{"formula": "Sn substituting for Al at the Σ3 (111)[1-10] symmetric tilt grain boundary in CsCl-type RuAl", "case": "1.62 solute atoms per nm²", "xc": "DFT (PBEsol)", "remark": "not checked against measurements", "most-stable-site segregation energy, bulk RuAl same-site reference, negative when bound [eV]": -0.28}